Simulation summary

MS0 gives Ca2HfBiO6 (space group R3) (+3% uniaxial strain along [1-100]) a theoretical bandgap energy of 0.0 eV.

HSE06 hybrid DFT predicts that Mn2Fe3Al4 (space group P-3m1) (remark: doubtful) has a theoretical bandgap energy of 0.0 eV.

PBEsol+DMFT predicts that Mn2CuCd (space group F-43m) (on the lattice of Mn2CuIn) has a theoretical bandgap energy of 0.0 eV.

mBEEF gives TaTi3C3 (space group #63) a theoretical bandgap energy of 0.0 eV.

TASK predicts that CrSn2 (space group P6222) has a theoretical bandgap energy of 0.0 eV.

HSE06 hybrid DFT gives Sn3Cu5Ni4 (space group #156) a theoretical bandgap energy of 0.0 eV.

HSE06 hybrid DFT predicts that RuSrTeO6 (space group #149) has a theoretical bandgap energy of 1.9 eV.

HSE06 hybrid DFT predicts that CdPt5Co4 (space group #123) has a theoretical bandgap energy of 0.0 eV.

HSE06 hybrid DFT predicts that Cu2SO3 (space group #14) (-0.8% (010) biaxial strain) has a theoretical bandgap energy of 3.3 eV.

HSE06 hybrid DFT gives LaFeSi3 (space group I4mm) (-1.5% uniaxial strain along [110]) a theoretical bandgap energy of 0.0 eV.

r2SCAN+D4 predicts that CH7N7O4 (space group #7) has a theoretical bandgap energy of 2.6 eV.

WC predicts that Fe2NiZnP (space group P4/mmm) (remark: not the ground state) has a theoretical bandgap energy of 0.0 eV.

rev-vdW-DF2 gives ordered NiTe0.5Se1.5 (space group #166) a theoretical bandgap energy of 0.0 eV.

HSE06 hybrid DFT predicts that In3RbI4 (space group #65) has a theoretical bandgap energy of 2.2 eV.

HSE06 hybrid DFT predicts that GaIn5Sb5As (space group #156) (+1.5% (0001) biaxial strain) has a theoretical bandgap energy of 0.2 eV.

WC predicts that Zn2Rh4TiMg (space group #123) (P4/mmm-ordered, unlike-pair fraction 100%) has a theoretical bandgap energy of 0.0 eV.